{"formula": "Na2ZnTe2", "sg": "P2_1/c, #14", "xc": "SevenNet-l3i5 (machine-learned potential)", "bulk modulus K [GPa]": 20}
{"formula": "HfTi3O8", "sg": "Immm, #71", "case": "+3.6% biaxial strain in the (001) plane", "xc": "PBE", "remark": "doubtful", "m_e* [mₑ]": 1.15}
{"formula": "WCoPtNi", "sg": "Pmmm, #47", "case": "+0.8% biaxial strain in the (001) plane", "xc": "MACE-MPA-0 (machine-learned potential)", "strain-induced change in total energy [meV per atom]": 2.072, "average in-plane stress (σ_xx + σ_yy)/2 (tensile > 0) [GPa]": 3.088}
{"formula": "MgZn4O5", "sg": "P3m1", "case": "P3m1 order with 10% unlike pairs", "xc": "MACE-MPA-0 (machine-learned potential)", "energy relative to the P3m1 ordering with 20% unlike pairs [meV per atom]": 1.194}
{"formula": "LaYTe6", "sg": "Amm2", "case": "+2.4% biaxial strain in the (001) plane", "xc": "r²SCAN+rVV10", "remark": "doubtful", "D(E) averaged from about 0.2 eV below to about 0.2 eV above E_F [states/eV per atom]": 0.274}
{"formula": "In2AuCl3", "sg": "P-3m1, #164", "case": "at 1.5 GPa", "xc": "PBEsol", "lattice constant a [Å]": 4.181, "crystallographic density D_x [g/cc]": 5.862, "avg. NN distance r_NN [Å]": 2.884, "shortest In–neighbor distance in the first coordination shell [Å]": 3.030, "maximum first-shell bond length around indium [Å]": 3.064, "volumetric change [%]": -3.818}
{"formula": "GaAlSb2", "sg": "P-4m2, #115", "case": "-3% biaxial strain in the (001) plane", "xc": "PBE", "theoretical lowest direct bandgap [eV]": 0.456}
{"formula": "EuNi9In2", "sg": "P4/mbm, #127", "xc": "PBE+U", "formation energy [eV per atom]": -0.12}
{"formula": "NaAlSiO4", "sg": "P6_3, #173", "xc": "r2SCAN", "remark": "doubtful", "directionally averaged hole effective mass (harmonic mean) [mₑ]": 1.974}
{"formula": "PbCdSSe", "sg": "R3m, #160", "case": "+3% biaxial strain in the (0001) plane, other dimensions held", "xc": "r²SCAN+rVV10", "directionally averaged hole effective mass (harmonic mean) [mₑ]": 0.588, "strain-induced change in total energy [meV per atom]": 15.65, "average in-plane stress (σ_xx + σ_yy)/2 (tensile > 0) [GPa]": 3.251}
{"formula": "TaSSe", "sg": "P3m1", "case": "on the lattice of HfSSe", "xc": "PBE+D3(BJ)", "D(E) averaged from about 0.2 eV below to about 0.2 eV above E_F [states/eV per atom]": 0.775, "average Fermi velocity [10⁵ m/s]": 3.765}
{"formula": "Ta2W3MoC6", "sg": "Cm, #8", "xc": "PBEsol", "cell volume per atom [Å³ per atom]": 10.6}